Computed values

compound  case  functional  remark  E_seg (vs. most stable site in bulk CoSi2, negative = bound) [eV]
interstitial O at the asymmetric 61.9° grain boundary (1 -5 5)/(-7 -1 1) (Σ17) in fluorite CoSi2  site ranked 26 of 77 from the most stable by a learned potential, 0.99 solute atoms per nm²  DFT (r2SCAN)  not checked against measurements; may depend on the cell's size  -0.06